Simulation summary

According to DFT (r2SCAN), a LaAl2(10-12) slab in P6/mmm, No. 191 has a surface energy of 1.2 J/m².
At the DFT (r2SCAN) level, a Hf2Mo3N6(11-20) slab in P63/mcm, No. 193 shows a surface energy of 1.8 J/m².
At the DFT (r2SCAN) level, an YCuOBr2(001) slab in P4/nmm, No. 129 shows a surface energy of 0.0 J/m².
According to r²SCAN+rVV10, the (711) surface of Ca3Mg5F16 in C2/c has a surface energy of 0.7 J/m².
At the DFT (r2SCAN) level, the (110) surface of TlCu4Au3O12 in Im-3 (remark: may be polar) shows a surface energy of 1.1 J/m².
According to DFT (r2SCAN), a Sc3PtIn2(10-12) slab in P-3m1, No. 164 has a surface energy of 0.8 J/m².
At the r²SCAN+rVV10 level, a Li3B2N2(001) slab in Immm, No. 71 shows a surface energy of 0.6 J/m².
According to r²SCAN+U, a CuB2O4(123) slab in I-4, No. 82 (remark: may be polar) has a surface energy of 1.1 J/m².